First-principles data

rev-vdW-DF2 run on the reaction Ti(CH3)Cl3* → TiCl3* + CH3* on Al-terminated γ-TiAl(110) precovered with 6.6 C2H5 per nm², 1.37 nm² cell (remark: this method missed its lab check on clean surfaces' barriers; the barrier may be far too high, as the path may not begin at the reactant's lowest pose; the surface itself rearranges; the layer rearranges into a higher form than its reference, and a lower one may exist; may include a further rebuilding of the surface; it binds differently on the clean surface) finished: energy of the transition state less that on the clean surface, both relative to the gas = 4.19 eV
RPBE//rev-vdW-DF2 run on reaction Nb(Cp)* → Nb(cyclo[CCHCHCHCH])* + H* on Si-terminated NbSi2(10-12) precovered with 15.6 Si per nm², periodic surface cell of 1.53 square nanometres (remark: the layer has a lower arrangement that the search missed; the saddle has no imaginary mode on a rigid slab; the surface itself rearranges; counts from the reactant's rearranged layer; the layer is metastable; the barrier may be too low, as DFT didn't follow the whole path; the saddle is mainly another motion than the bond's breaking) finished: energy of the transition state less that on the clean surface, both relative to the gas = 0.57 eV
optB88-vdW//rev-vdW-DF2 run on SiH₄* dissociation to SiH₃* + H* on I/Mo(321) with 6.3 I atoms/nm², periodic surface cell of 1.11 square nanometres (remark: the same calculation in rev-vdW-DF2 missed its lab check on clean surfaces' barriers; the clean surface's value is doubtful) finished: energy of the transition state less that on the clean surface, both relative to the gas = 1.15 eV
r2SCAN+rVV10//rev-vdW-DF2 run on bond scission in MoOCl₄* yielding MoCl₄* + O* on Si-terminated Mo₃Si(110) after adsorption of an additional 8.9 Si atoms nm⁻², periodic surface cell of 1.35 square nanometres (remark: the same calculation in rev-vdW-DF2 missed its lab check on clean surfaces' barriers; the surface itself rearranges; only an estimate, as no saddle converged; it binds differently on the clean surface) finished: energy of the transition state less that on the clean surface, both relative to the gas = 1.91 eV
r2SCAN+rVV10//rev-vdW-DF2 run on the reaction Al(CH3)3* → Al(CH3)2* + CH3* on Al/Rh-terminated RhAl(110) precovered with 15.8 Al per nm², 1.01 nm² cell (remark: the same calculation in rev-vdW-DF2 missed its lab check on clean surfaces' barriers; the surface itself rearranges; the clean surface's value is doubtful) finished: energy of the transition state less that on the clean surface, both relative to the gas = 0.64 eV
RPBE//rev-vdW-DF2 run on RhCl₃* dissociation to RhCl₂* + Cl* on O/Rh(111) with 9.9 O atoms/nm², periodic surface cell of 1.01 square nanometres (remark: the layer rearranges into a higher form than its reference, and a lower one may exist; the search may have missed a lower arrangement of the layer; the clean surface's value is doubtful) finished: energy of the transition state less that on the clean surface, both relative to the gas = 2.79 eV
r2SCAN+rVV10//rev-vdW-DF2 run on dissociation of one CH₃CH(CH₂)CH₃ ligand from adsorbed Al(CH₃CH(CH₂)CH₃)3, giving Al(CH₃CH(CH₂)CH₃)2* and CH₃CH(CH₂)CH₃*, on Al-terminated RuAl(100) at an O precoverage of 13.6 nm⁻², periodic surface cell of 1.61 square nanometres (remark: the same calculation in rev-vdW-DF2 missed its lab check on clean surfaces' barriers; the layer has a lower arrangement that the search missed; the saddle has no imaginary mode on a rigid slab; the surface itself rearranges; the layer rearranges into a lower form than its reference; the search may have missed a lower arrangement of the layer; may include a further rebuilding of the surface; the clean surface was searched harder than the layer; it binds differently on the clean surface) finished: energy of the transition state less that on the clean surface, both relative to the gas = -2.00 eV
r2SCAN+rVV10//rev-vdW-DF2 run on reaction Si3H8* → SiH3SiH2* + SiH3* on Si-terminated IrSi(011) (axes b < a < c) precovered with 4.4 PF3 per nm², periodic surface cell of 1.57 square nanometres (remark: the same calculation in rev-vdW-DF2 missed its lab check on clean surfaces' barriers; it binds differently on the clean surface; the clean surface's value is doubtful; further bonds break past the saddle) finished: energy of the transition state less that on the clean surface, both relative to the gas = 1.95 eV
rev-vdW-DF2 run on formation of 2 NH₂* from N₂H₄* on Ir(111) with acac preadsorbed at an areal density of 1.9 nm⁻², 1.61 nm² cell, acac: acetylacetonate (remark: this method missed its lab check on clean surfaces' barriers; the clean surface's cell may differ in width) finished: energy of the transition state less that on the clean surface, both relative to the gas = 0.08 eV
r2SCAN+rVV10//rev-vdW-DF2 run on the reaction H2O* → OH* + H* on Ru(0001) precovered with 5.9 C2H5 per nm², 1.02 nm² cell (remark: the same calculation in rev-vdW-DF2 missed its lab check on clean surfaces' barriers; it binds differently on the clean surface) finished: energy of the transition state less that on the clean surface, both relative to the gas = 0.22 eV
r2SCAN+rVV10//rev-vdW-DF2 run on reaction Si2Cl6* → SiCl2SiCl3* + Cl* on Si-terminated tetragonal MoSi2(112) precovered with 3.0 (Cp) per nm², periodic surface cell of 1.65 square nanometres (remark: the same calculation in rev-vdW-DF2 missed its lab check on clean surfaces' barriers; the layer rearranges into a higher form than its reference, and a lower one may exist; the search may have missed a lower arrangement of the layer; the clean surface's cell may differ in width; the clean surface's value is doubtful; it binds differently on the clean surface) finished: energy of the transition state less that on the clean surface, both relative to the gas = 0.65 eV
r2SCAN+rVV10//rev-vdW-DF2 run on SiHCl₃* → SiHCl₂* + Cl* on Si-terminated tetragonal WSi₂(112) with 14.5 preadsorbed Si atoms/nm², periodic surface cell of 1.24 square nanometres (remark: the same calculation in rev-vdW-DF2 missed its lab check on clean surfaces' barriers; the search may have missed a lower arrangement of the layer; the saddle is mainly another motion than the bond's breaking; it binds differently on the clean surface) finished: energy of the transition state less that on the clean surface, both relative to the gas = -0.21 eV
RPBE//rev-vdW-DF2 run on reaction Si2Cl6* → 2 SiCl3* on Si-terminated CoSi2(111) precovered with 2.7 (EtCp) per nm², periodic surface cell of 1.49 square nanometres (remark: only an estimate, as no saddle converged; the clean surface's cell may differ in width; the clean surface's value is doubtful; it binds differently on the clean surface) finished: energy of the transition state less that on the clean surface, both relative to the gas = 0.29 eV
rev-vdW-DF2 run on H loss from Ta(CH₃)₃Cl₂* to give Ta(CH₂)(CH₃)₂Cl₂* and H* on the Si-terminated (101̄2) facet of TaSi₂ already carrying 7.9 Cl adatoms per nm², periodic surface cell of 1.53 square nanometres (remark: this method missed its lab check on clean surfaces' barriers; the surface itself rearranges; counts from the reactant's rearranged layer; the top may be too high, as its layer is in a higher form than the reactant's; may include a further rebuilding of the surface; it binds differently on the clean surface) finished: energy of the transition state less that on the clean surface, both relative to the gas = 2.62 eV
r2SCAN+rVV10//rev-vdW-DF2 run on F loss from Al(CH₃)₃F* to give Al(CH₃)₃* and F* on the Al-terminated (110) facet of Al₃Ta already carrying 8.6 C adatoms per nm², periodic surface cell of 1.4 square nanometres (remark: the same calculation in rev-vdW-DF2 missed its lab check on clean surfaces' barriers; the layer has a lower arrangement that the search missed; the surface itself rearranges; counts from the reactant's rearranged layer; may include a further rebuilding of the surface; the clean surface's value is doubtful; further bonds break past the saddle) finished: energy of the transition state less that on the clean surface, both relative to the gas = -0.84 eV
rev-vdW-DF2 run on decomposition of adsorbed Si₃H₈ to adsorbed SiH₃SiHSiH₃ and adsorbed H on silicon-terminated C54 TiSi₂(111) with 5.9 preadsorbed iodine atoms per square nanometer, periodic surface cell of 1.36 square nanometres (remark: this method missed its lab check on clean surfaces' barriers; the layer has a lower arrangement that the search missed; it binds differently on the clean surface; the clean surface's value is doubtful) finished: energy of the transition state less that on the clean surface, both relative to the gas = 1.39 eV
r2SCAN+rVV10//rev-vdW-DF2 run on the reaction Pt(CH2CHCH2)2* → Pt(CH2CHCH2)(CH2CHCH)* + H* on Si-terminated PtSi(011) (axes b < a < c) precovered with 15.8 Si per nm², 1.58 nm² cell (remark: the same calculation in rev-vdW-DF2 missed its lab check on clean surfaces' barriers; the surface itself rearranges; the layer rearranges into a higher form than its reference, and a lower one may exist; the search may have missed a lower arrangement of the layer; it binds differently on the clean surface) finished: energy of the transition state less that on the clean surface, both relative to the gas = 1.64 eV
r2SCAN+rVV10//rev-vdW-DF2 run on surface step Si₃H₈* → SiH₃SiH₂* + SiH₃* on CoSi(100), cobalt/silicon-terminated, precovered by 0.6 iPr-dad per nm², 1.56 nm² cell, iPr-dad: 1,4-diisopropyl-1,4-diazabutadiene (remark: the same calculation in rev-vdW-DF2 missed its lab check on clean surfaces' barriers; the slab's lower magnetic state isn't used; the clean surface's value is doubtful; the clean surface's cell may differ in width) finished: energy of the transition state less that on the clean surface, both relative to the gas = -0.07 eV
optB88-vdW//rev-vdW-DF2 run on the reaction Si3H8* → SiH3SiH2* + SiH3* on Ru/Si-terminated CsCl-type RuSi(110) precovered with 7.2 Cl per nm², 0.97 nm² cell (remark: the same calculation in rev-vdW-DF2 missed its lab check on clean surfaces' barriers; the surface itself rearranges; the layer rearranges into a higher form than its reference, and a lower one may exist; the clean surface was searched harder than the layer; only an estimate, as no saddle converged) finished: energy of the transition state less that on the clean surface, both relative to the gas = 1.01 eV
optB88-vdW//rev-vdW-DF2 run on the reaction Ni(iPr-amd)2* → Ni(CH3CH(CH3)NC(CH2)NCH(CH3)CH3)(iPr-amd)* + H* on Ni/Si-terminated NiSi(111) precovered with 3.9 I per nm², 1.54 nm² cell, iPr-amd: N,N'-diisopropylacetamidinate (remark: the same calculation in rev-vdW-DF2 missed its lab check on clean surfaces' barriers; the barrier may be too high, as the path starts above the reactants' lowest state; it binds differently on the clean surface) finished: energy of the transition state less that on the clean surface, both relative to the gas = 2.60 eV
r2SCAN+rVV10//rev-vdW-DF2 run on decomposition of AlH(CH₃)₂* to AlH(CH₃)* + CH₃* on CH₃-covered Al/Sc-terminated Al₃Sc(111) at 8.6 CH₃/nm², periodic surface cell of 1.16 square nanometres (remark: the same calculation in rev-vdW-DF2 missed its lab check on clean surfaces' barriers; it binds differently on the clean surface) finished: energy of the transition state less that on the clean surface, both relative to the gas = 2.01 eV
r2SCAN+rVV10//rev-vdW-DF2 run on surface step Al(CH₃)₂Cl* → Al(CH₃)Cl* + CH₃* on NiAl(110), aluminum/nickel-terminated, precovered by 1.2 iPr-dad per nm², 1.64 nm² cell, iPr-dad: 1,4-diisopropyl-1,4-diazabutadiene (remark: the same calculation in rev-vdW-DF2 missed its lab check on clean surfaces' barriers; the clean surface's cell may differ in width) finished: energy of the transition state less that on the clean surface, both relative to the gas = -0.13 eV
optB88-vdW//rev-vdW-DF2 run on SiCl₄* → SiCl₃* + Cl* step on Ni-terminated δ-Ni₂Si(100), indexed with b < a < c, at an O precoverage of 7.6 nm⁻², periodic surface cell of 1.05 square nanometres (remark: the same calculation in rev-vdW-DF2 missed its lab check on clean surfaces' barriers; the layer has a lower arrangement that the search missed; the surface itself rearranges; counts from the reactant's rearranged layer; may include a further rebuilding of the surface; the clean surface's value is doubtful; it binds differently on the clean surface) finished: energy of the transition state less that on the clean surface, both relative to the gas = 0.47 eV